{"formula": "hydrogenated amorphous silicon carbon nitride (SiCN:H) with 21 at.% H (model composition Si46N32C26H28)", "case": "reaction Si-N + HF → Si-F + H-N of one molecule with one Si-N bond, one bond picked for low TS energy, r = 1.81 Å, attacked Si coordination: 2 N + 2 C, leaving N coordination: 3 Si (95°, 130° to the bond)", "xc": "r2SCAN+rVV10", "remark": "this method missed its lab check on reaction energies; the glass is a bond-switching model; this glass's gap and easiest reactions may be those of defects", "ΔEr with respect to the isolated gas molecule and the empty glass host (exothermic if < 0) [eV]": -1.25}
{"formula": "CoSi2", "sg": "Fm-3m", "case": "point defect Si_i, lowest-energy non-dumbbell interstitial found, in an open site", "xc": "r2SCAN + dilute-defect thermodynamics", "remark": "not checked against measurements", "apparent activation energy of defect formation at 300 °C in the perfectly stoichiometric compound [eV]": 2.38, "effective formation energy at 300 °C with 0.2 at.% excess Co [eV]": 2.69, "effective formation energy at 300 °C with 0.2 at.% excess Si [eV]": 2.19}
{"formula": "OH adsorbate layer on the Si termination of HfSi(210) (axis convention b < c < a)", "case": "supercell area of 1.07 nm²", "xc": "rev-vdW-DF2", "eΦ at an adsorbate coverage of 9.4 per nm² [eV]": 4.02, "average Bader charge per adsorbate at a coverage of 9.4 nm⁻² [e]": -0.68}
{"formula": "gaseous Ir(SiH3)(CO)3", "case": "name: tricarbonyl(silyl)iridium", "xc": "CCSD(T)//ωB97X-D3(BJ)", "remark": "not checked against measurements", "vertical ionisation energy (VIE) [eV]": 8.81, "IE_ad [eV]": 8.32, "vertical EA [eV]": 1.42, "adiabatic electron affinity (EA_a) [eV]": 1.90, "first VDE of the corresponding monoanion [eV]": 2.59}